First-principles data

| Formula | System | Theory | Remark | Result |
|---|---|---|---|---|
| SiO2(101) (α-cristobalite, 4.9 OCH3 nm⁻²) | O atom (in HO2; bonded to O, and to C of the surface) of reacted O2 (turned into HO2 (with H from the slab, on C)), adsorption density 0.61 nm⁻² | r²SCAN on r²SCAN+rVV10 geometries | other products may be lower | atoms-in-molecules (AIM) charge on O in the ground state -0.61 e |
| monoclinic HfO2 | S-vacancy pair (SO–VO), charge -1, spin 1/2, on the O site with 3 Hf at a mean 2.08 Å and the O site with 3 Hf at a mean 2.08 Å, about C1 symmetry, nucleus: Hf with 7 O at 2.07 to 2.26 Å, 3.09 Å from the atom with the most spin | DFT-HSE06 | hardly checked against measurements for such a metal; this charge is never the stable one; the orbital term is left out, and may be large; the isotropic part lacks core polarization | smallest-magnitude principal value of the ¹⁷⁷Hf hyperfine tensor -3.57 MHz; hafnium-177 hyperfine interaction tensor eigenvalue with the middle absolute value -20.7 MHz; ¹⁷⁷Hf principal hyperfine coupling constant (largest in magnitude) -25.4 MHz |